First-principles data

Crystal & Case & Functional & Remark & Net spin moment (charge state +2) [μB] & Length of the Hf atom's shortest bond, to Si (charge state +2) [Å] & Intrinsic atomic orbital (IAO) charge of the Hf atom (charge state +2) [e] \\
\hline
Hf substituting for Si near the interface between HfO2 and Si(001) & 2.7 Å into the Si from interface 2, the lower (001) face of Si against HfO2, at a site bonded to 4 Si & HSE & one site in one model; its depth differs with its charge & 0.00 & 2.581 & 0.61 \\